Computed values

Within GFN1-xTB (tight binding), rock salt VC (-1.6% (001) biaxial strain) is found to have a ΔE vs. the undeformed cell of 6.000 meV atom⁻¹ and a direction-averaged in-plane stress σ_ip (positive for tension) of -7.790 GPa. Within GGA-PBE, CsCl-type FeAl (ε_biax = +2.4% in the (001) plane, all other strains zero) is found to have a wavenumber of the lowest-lying optical phonon at the Brillouin zone centre (negative if imaginary) of 315.6 cm⁻¹.